Calculated properties

- AlGaIn₂P₄ (P3m1), 10% unlike-species pairs, P3m1 ordering: HSE06@PBE calculated band gap Eg 1.37 eV; vs expt.: Al0.25Ga0.25In0.5P (alloy, F-43m): band gap 2.25 eV (disordered alloy, at direct-indirect crossover composition)
- ScAgF₄ (P4/mmm), external pressure of 8 GPa: PBEsol calculated band gap Eg 2.11 eV
- Ni₄PtIrFe₂ (Pmm2): PBEsol calculated band gap Eg 0.00 eV
- In3Al2P3As2 (Cm), -1.5% biaxial strain in the (001) plane: PBEsol calculated band gap Eg 0.90 eV